Simulation summary

Q: What does r²SCAN give for O10Sn3Sr4 (I4/mmm)?
A: The shear modulus G is 87 GPa and the E-modulus is 218 GPa.

Q: What does r²SCAN give for PdSn3 (Cmce)?
A: The shear modulus G is 31 GPa and the E-modulus is 81 GPa.

Task: estimate the r2SCAN+U result for AcVO4 (P21/c).
Answer: shear modulus G 41 GPa and E-modulus 109 GPa

Task: estimate the GGA-PBEsol result for La2SbSn (Cmcm).
Answer: shear modulus G 30 GPa and E-modulus 76 GPa

Task: estimate the r2SCAN+rVV10 result for CuGaPd3 (Cmcm).
Answer: shear modulus G 54 GPa and E-modulus 147 GPa

Q: What does r²SCAN give for CoLa6Sn2 (Amm2)?
A: The shear modulus G is 23 GPa and the E-modulus is 59 GPa.

Q: What does r2SCAN+rVV10 give for BaGe2Pd (Pmmn)?
A: The shear modulus G is 20 GPa and the E-modulus is 55 GPa.

Task: estimate the r²SCAN result for double perovskite Ca2NbO6Sc.
Answer: shear modulus G 96 GPa and E-modulus 241 GPa